| Formula | Symmetry | Functional | net magnetic moment μ [μB per atom] |
|---|---|---|---|
| TiNb3Cu2 | P4mm | r²SCAN | 0.00 |